DFT results

r2SCAN on r2SCAN+rVV10 geometries run on GaN (10-10) face with all top gallium sites singly occupied by NH2 and all top nitrogen sites singly occupied by hydrogen, surface N atom (bonded to 2 H and Ga, and to Hf of the adsorbate; 0.1 Å above the adsorbate-free surface's top heavy atom) beside the adsorbed product of the step N-H* + HfCl4 → N-HfCl3* + HCl, coverage 1.01 per nm² (remark: the product may have lower forms) finished: Bader effective charge of nitrogen in the ground state = -1.40 e, net Bader charge of the core-ionized nitrogen atom, core-hole charge included = -1.35 e
transition-state theory on r2SCAN+rVV10 run on hydrogenated a-SiCN containing 21 atom % H (Si46N32C26H28 supercell), one H2O molecule, at one cell's bottleneck, in a ring of 9 Si, 4 C and 5 N atoms, centred 1.42 Å from the nearest atom of the undisturbed glass, closest contact H to H 1.71 Å (remark: not checked against measurements; the glass is a bond-switching model; for the intact gas, which may also react with the glass; uncertain by an order of magnitude or more; a real film may be far more permeable) finished: log10 permeability coefficient (mol m⁻¹ s⁻¹ Pa⁻¹) for that cell at 200 °C, dilute gas = -30.1, log10 permeability coefficient (mol m⁻¹ s⁻¹ Pa⁻¹) for that cell at 400 °C, dilute gas = -25.7
LAK on r2SCAN geometries run on amorphous In-Zn oxide (In:Zn = 1:3), In atom (bonded to 6 O at 2.12 to 2.35 Å), defect-free, quenched sample 4 (remark: such values missed their lab check, which had only other elements; a learned potential made the glass; the sign means little, as η is near 1) finished: ¹¹⁵In NMR quadrupolar coupling parameter C_Q = 134 MHz
DFT (PBEsol) run on Pca2₁ ZrO2 with Gd on 12.5% and Nb on 12.5% of the cation sites, stress-free, one quasi-random Zr24Gd4Nb4O64 cell, single domain, axis 1 the long one and 3 along the polarization as counted from fluorite (remark: not checked against measurements) finished: piezoelectric tensor element e33 = -2.11 C/m², piezoelectric tensor element e31 = -2.25 C/m², piezoelectric tensor element e32 = -2.12 C/m², piezoelectric tensor element e15 = -0.34 C/m², piezoelectric tensor element e24 = 0.91 C/m²
r2SCAN ΔSCF on r2SCAN+rVV10 geometries run on hydroxylated monoclinic HfO2(-111), with 2.3 terminal OH and 2.3 bridging OH per nm², C atom (in C3H9Si; bonded to 3 H and Si; one of 3 alike) of reacted SiMe3(OMe) (split into C3H9Si (on O) and CH3O (on Hf)), coverage 0.76 per nm² (remark: not checked against measurements; other products may be lower) finished: core-level C 1s binding-energy shift (relative to C bonded to 3 H and Si in gaseous SiMe3(OMe)) = -0.46 eV, initial-state part of the C 1s shift (relative to C bonded to 3 H and Si in gaseous SiMe3(OMe)) = 0.61 eV, final-state (screening) part of the C 1s shift (relative to C bonded to 3 H and Si in gaseous SiMe3(OMe)) = -1.07 eV
scalar-relativistic r2SCAN run on potassium–nickel neutral-atom pair in isolation, lowest electronic state found, relative to the separate atoms (remark: not checked against measurements) finished: interaction potential at an internuclear distance of 1.8 Å = 0.587 eV, interaction potential at an internuclear distance of 2 Å = -0.047 eV, interaction potential at an internuclear distance of 2.2 Å = -0.753 eV
r2SCAN-D4//PBE0-D3(BJ) run on gas-phase reaction Ta(NtBu)(NEt2)3 + HF → Ta(NtBu)F(NEt2)2 + HNEt2 (remark: not checked against measurements) finished: reaction enthalpy ΔHr at T = 298 K = -101.5 kJ mol⁻¹
scalar-relativistic r2SCAN run on fluorine–niobium neutral-atom pair in isolation, lowest electronic state found finished: E_HOMO at R = 1.1 Å = -3.84 eV, E_HOMO at R = 1.2 Å = -3.97 eV, E_HOMO at R = 1.3 Å = -3.70 eV, E_HOMO at R = 1.4 Å = -3.80 eV, E_HOMO at R = 1.5 Å = -2.95 eV, E_HOMO at R = 1.6 Å = -3.29 eV
HSE06 on r2SCAN+rVV10 geometries run on P42/nmc Hf0.5Zr0.5O2 containing 6.25 cation% Ge and non-compensating O vacancies on 1.56% of the O sublattice, stress-free, one quasi-random Hf15Zr15Ge2O63 cell (remark: not checked against measurements; the tetragonal cell is distorted, and is tetragonal only on average) finished: offset of the highest occupied level from that of the polar Pca2_1 phase, aligned at the anions = 0.23 eV, conduction band minimum relative to that of the polar Pca21 phase (aligned at the anions) = 0.45 eV
binary-encounter-Bethe (BEB) theory on Hartree-Fock orbitals with an ωB97M-V threshold run on gaseous CH2SH, name: sulfanylmethyl radical (remark: not checked against measurements) finished: electron ionization (EI) cross-section peak energy = 66 eV
transition-state theory on optB88-vdW//r2SCAN+rVV10 (no better than guessing on published processes) run on bare Mo(110) versus amorphous Si3N4 with 4.3 NH2 and 4.3 NH per nm², initial uptake of MoCl5 after the inhibitor acetylacetone (enol) (100 Pa; a layer with a one-molecule gap in each cell wherever it stays), precursor at 10 Pa (remark: r2SCAN+rVV10 missed its lab check on sticking probabilities; first steps on ideal surfaces, not a film's selectivity; one patch of a glass that a learned potential made; the limits are for a further step that takes 1 s or no time; the slab has a lower form; this approach missed its lab check on selectivity; uptake on Mo(110) may be too high; uptake on Si3N4 may be too high) finished: lower bound on the base-10 logarithm of the uptake rate on Mo(110) relative to Si3N4 at 250 °C = 0.0, orders of magnitude by which uptake on Mo(110) is faster than on Si3N4 at 250 °C, upper limit = 7.7
r2SCAN+rVV10 run on single Fe adatom on free-standing monolayer h-BN containing a B monovacancy with its 3 edge atoms substituted by O (remark: this method missed its lab check) finished: maximum binding energy over all sites, relative to the free atom (positive = bound) = 0.74 eV, energy of the transition state for crossing the sheet, with the free atom as zero = 1.42 eV, energy change on moving one Fe atom from the bulk to its most stable site = 4.14 eV, ΔETS for passing through the sheet (ref. bulk Fe) = 6.30 eV, energy relative to an adatom on the pristine sheet at its deepest site = -0.35 eV, transition-state energy for passing through the sheet, relative to an adatom on the pristine sheet = 1.81 eV
ωB97X-D3(BJ) run on gaseous GeCl3(dmp)⁺, doublet, cation of: trichloro(3-dimethylaminopropyl)germane finished: shortest distance from the central germanium atom to a ligand chlorine atom = 2.100 angstrom, longest center-to-ligand Ge–Cl distance = 2.143 angstrom, r(Ge-C) (center to ligand) = 1.939 angstrom, Ge–N separation = 3.673 angstrom, narrowest C–Ge–Cl angle = 110 degrees, largest ∠C–Ge–Cl = 112 degrees
r2SCAN+rVV10 on r2SCAN geometries run on graphite cut parallel to the (0001) plane, one impact of a neutral 14 eV Ar atom, incident at 45° from the normal, on a line that passes 1.90 Å from C at the top and 0.92 Å from C at the top, slab at 0 K, at the moment of the greatest force on the projectile (remark: not checked against measurements; one trajectory, not a mean) finished: potential energy referenced to the undisturbed surface and a distant projectile = 4.48 eV
RPBE//rev-vdW-DF2 run on reaction RhCp(CO)2* + O* → Rh(cyclo[CCHCHCHCH])(CO)2* + OH* on Rh(111) finished: transition-state energy relative to the separately adsorbed reactants = 1.45 eV
r2SCAN+rVV10 run on β-ZrF4(100) with one added ZrF4 unit, ligand transfer F* + Hacac → acac* + HF, which hands acac to the added Zr atom (originally bonded to 6 F), 1.54 nm² cell (remark: a surface atom is also pulled from its site) finished: length of the newly formed O-Zr bond in the product = 2.07 angstrom